Formula, Space group, Theory, Density of states within about 0.2 eV of the Fermi energy [states/eV per atom]
Pd2GeSi, Pmn21, r2SCAN meta-GGA, 0.231